Calculated properties

CuAl2-type Zr$_2$Rh, r2SCAN structure | LAK + Boltzmann transport with a constant mean free path (remark: the same calculation in r2SCAN missed its lab check; the lattice has imaginary phonons at 295 K in one or more functionals) | 1/(e·abs(mean R$_H$)) at 295 K 8.33 ×10²² cm⁻³ | Hall mobility at 295 K divided by the mean free path in nm 0.685 cm²/(V s)
gamma-ZrNiH$_3$, r2SCAN structure, axes a < c < b | r²SCAN + Boltzmann transport with a constant mean free path (remark: this method missed its lab check) | 1/(e·abs(mean R$_H$)) at 295 K 7.18 ×10²² cm⁻³ | Hall mobility at 295 K divided by the mean free path in nm 0.606 cm²/(V s)
YCoIn$_5$ (P4/mmm), r2SCAN structure | HSE06 + Boltzmann transport with a constant mean free path (remark: the same calculation in r2SCAN missed its lab check) | 1/(e·abs(mean R$_H$)) at 295 K 12.0 ×10²² cm⁻³ | Hall mobility at 295 K divided by the mean free path in nm 0.276 cm²/(V s)
MgGa (I4$_1$/a), r2SCAN structure | HSE06 + Boltzmann transport with a constant mean free path (remark: the same calculation in r2SCAN missed its lab check) | 1/(e·abs(mean R$_H$)) at 295 K 3.12 ×10²² cm⁻³ | Hall mobility at 295 K divided by the mean free path in nm 1.19 cm²/(V s)
Ni2CuSb (Fm-3m), r2SCAN structure | r²SCAN + Boltzmann transport with a constant mean free path (remark: this method missed its lab check; the lattice has imaginary phonons at 295 K in one or more functionals) | 1/(e·abs(mean R$_H$)) at 295 K 11.1 ×10²² cm⁻³ | Hall mobility at 295 K divided by the mean free path in nm 0.740 cm²/(V s)
BaAg$_2$ (P6/mmm), r2SCAN structure | LAK + Boltzmann transport with a constant mean free path (remark: the same calculation in r2SCAN missed its lab check) | 1/(e·abs(mean R$_H$)) at 295 K 0.784 ×10²² cm⁻³ | Hall mobility at 295 K divided by the mean free path in nm 3.46 cm²/(V s)
NbRh (P2/m), r2SCAN structure, axes b < a < c | HSE06 + Boltzmann transport with a constant mean free path (remark: the same calculation in r2SCAN missed its lab check; the lattice has imaginary phonons at 295 K in one or more functionals) | 1/(e·abs(mean R$_H$)) at 295 K 11.8 ×10²² cm⁻³ | Hall mobility at 295 K divided by the mean free path in nm 0.659 cm²/(V s)
LaRh$_3$Si$_2$ (Imma), r2SCAN structure, axes c < a < b | r²SCAN with spin–orbit coupling + Boltzmann transport with a constant mean free path (remark: the same calculation in r2SCAN missed its lab check; so anisotropic that a polycrystal's value can lie far from the mean) | 1/(e·abs(mean R$_H$)) at 295 K 0.300 ×10²² cm⁻³ | Hall mobility at 295 K divided by the mean free path in nm 5.26 cm²/(V s)
Rh$_3$InPbS$_2$ (R$\bar{3}$m), r2SCAN structure | r²SCAN with spin–orbit coupling + Boltzmann transport with a constant mean free path (remark: the same calculation in r2SCAN missed its lab check; so anisotropic that a polycrystal's value can lie far from the mean) | 1/(e·abs(mean R$_H$)) at 295 K 2.09 ×10²² cm⁻³ | Hall mobility at 295 K divided by the mean free path in nm 0.567 cm²/(V s)
sudburyite (PdSb), r2SCAN structure | PBEsol + Boltzmann transport with a constant mean free path (remark: the same calculation in r2SCAN missed its lab check) | 1/(e·abs(mean R$_H$)) at 295 K 6.07 ×10²² cm⁻³ | Hall mobility at 295 K divided by the mean free path in nm 1.01 cm²/(V s)
Y$_2$Al (Pnma), r2SCAN structure, axes b < a < c | PBEsol + Boltzmann transport with a constant mean free path (remark: the same calculation in r2SCAN missed its lab check) | 1/(e·abs(mean R$_H$)) at 295 K 3.06 ×10²² cm⁻³ | Hall mobility at 295 K divided by the mean free path in nm 0.832 cm²/(V s)
NaSi$_6$ (Cmcm), r2SCAN structure, axes a < b < c | PBEsol + Boltzmann transport with a constant mean free path (remark: the same calculation in r2SCAN missed its lab check; so anisotropic that a polycrystal's value can lie far from the mean) | 1/(e·abs(mean R$_H$)) at 295 K 1.04 ×10²² cm⁻³ | Hall mobility at 295 K divided by the mean free path in nm 2.60 cm²/(V s)